Crystal; Case; Theory; Remark; ¹⁷O NMR quadrupolar coupling parameter C_Q [MHz]
InGaZnO₄ quenched into the amorphous state at 3 K ps⁻¹; O atom (bonded to 3 In and 1 Zn at 2.03 to 2.20 Å), defect-free, melt-quenched sample 2; r²SCAN with semicore states; "such values missed their lab check; a learned potential made the glass"; -2.34